First-principles data

With r²SCAN, we obtain for KTi₂CP in P4mm a frequency of the lowest Γ-point optical mode (negative values denote imaginary frequencies) of 85.16 cm⁻¹.
Calculations on CuAu-ordered In₀.₅Ga₀.₅Sb with PET-OMAD-S+D3(BJ) (machine-learned potential) yield a frequency of the lowest Γ-point optical mode (negative values denote imaginary frequencies) of 39.92 cm⁻¹.
With PET-OMAD-S (machine-learned potential), we obtain for ordered Si₀.₁₂₅Ge₀.₈₇₅ in P3m1 (-1.5% uniaxial strain along [0001]) a frequency of the lowest Γ-point optical mode (negative values denote imaginary frequencies) of 50.25 cm⁻¹.
Calculations on IrIn in Pm-3m (+2% biaxial strain in the (001) plane) with PBE yield a frequency of the lowest Γ-point optical mode (negative values denote imaginary frequencies) of 142.6 cm⁻¹.
Calculations on SiGe in P-6m2 (-1.5% biaxial strain in the (10-10) plane) with LDA yield a frequency of the lowest Γ-point optical mode (negative values denote imaginary frequencies) of 59.88 cm⁻¹.
Calculations on BaSnPCl in R3m with PET-OMat-S (machine-learned potential) yield a frequency of the lowest Γ-point optical mode (negative values denote imaginary frequencies) of 66.66 cm⁻¹.
Calculations on MgZn₅Se₃Te₃ in P3m1 with PET-OMAD-S+D3(BJ) (machine-learned potential) yield a frequency of the lowest Γ-point optical mode (negative values denote imaginary frequencies) of 10.77 cm⁻¹.
With PBE, we obtain for a 2D form of GeSe a frequency of the lowest Γ-point optical mode (negative values denote imaginary frequencies) of 73.49 cm⁻¹.
With TPSS, we obtain for SnHfO3 in Pm-3m a frequency of the lowest Γ-point optical mode (negative values denote imaginary frequencies) of -173.2 cm⁻¹.
With Stillinger-Weber (force field), we obtain for Cd3S2Te in P3m1 (-1% biaxial strain in the (0001) plane) a frequency of the lowest Γ-point optical mode (negative values denote imaginary frequencies) of 58.43 cm⁻¹.
With PET-MAD-S 1.6 (machine-learned potential), we obtain for Na₆CS in Pmmm a frequency of the lowest Γ-point optical mode (negative values denote imaginary frequencies) of -72.28 cm⁻¹.
Calculations on ordered Ge₀.₂₅Si₀.₇₅O₂ in Immm with MACE-MPA-0 (machine-learned potential) yield a frequency of the lowest Γ-point optical mode (negative values denote imaginary frequencies) of 214.6 cm⁻¹.
Calculations on LaY in P-6m2 (at 2 GPa) with PBE yield a frequency of the lowest Γ-point optical mode (negative values denote imaginary frequencies) of 53.72 cm⁻¹.
With MACE-MPA-0 (machine-learned potential), we obtain for K₂PbHfO₄ in P3̄m1 a frequency of the lowest Γ-point optical mode (negative values denote imaginary frequencies) of -78.87 cm⁻¹.
With PBEsol, we obtain for vacancy-ordered double perovskite Cs₂TiCl₆ (at 1.5 GPa) a frequency of the lowest Γ-point optical mode (negative values denote imaginary frequencies) of 59.55 cm⁻¹.
With r²SCAN, we obtain for AlB2-type ThAl₂ (-1.2% uniaxial strain along [0001]) a frequency of the lowest Γ-point optical mode (negative values denote imaginary frequencies) of 153.7 cm⁻¹.
Calculations on BiSbSe₂Te in R3m (+1.2% biaxial strain in the (0001) plane) with PBE+D3(BJ) yield a frequency of the lowest Γ-point optical mode (negative values denote imaginary frequencies) of 48.93 cm⁻¹.
Calculations on PbGe₂Se₃ in P3̄m1 with PET-MAD-S 1.6 (machine-learned potential) yield a frequency of the lowest Γ-point optical mode (negative values denote imaginary frequencies) of -81.27 cm⁻¹.
Calculations on Li5Cl4Br in I4/mmm (at 16 GPa) with PBEsol yield a frequency of the lowest Γ-point optical mode (negative values denote imaginary frequencies) of 78.30 cm⁻¹.
Calculations on zinc-blende GaN (-2.4% biaxial strain in the (110) plane) with PBEsol yield a frequency of the lowest Γ-point optical mode (negative values denote imaginary frequencies) of 553.2 cm⁻¹.
Calculations on In₅GaAs₆ in P4̄m2 (at 1.5 GPa) with MACE-MPA-0 (machine-learned potential) yield a frequency of the lowest Γ-point optical mode (negative values denote imaginary frequencies) of 39.06 cm⁻¹.
Calculations on ordered AlP₀.₇₅As₀.₂₅ in R3m (+4.5% shear strain between [0001] and [11-20]) with PBE yield a frequency of the lowest Γ-point optical mode (negative values denote imaginary frequencies) of 67.57 cm⁻¹, an ε_∞ (isotropic average) of 8.497 and a directionally averaged long-wavelength refractive index of 2.915.
With r²SCAN, we obtain for HfH2 in I4/mmm (on the lattice of TiH2) a frequency of the lowest Γ-point optical mode (negative values denote imaginary frequencies) of 1378 cm⁻¹.
Calculations on RbSnBr3 in Pm-3m (-0.5% biaxial strain in the (111) plane) with PBE yield a frequency of the lowest Γ-point optical mode (negative values denote imaginary frequencies) of -29.38 cm⁻¹.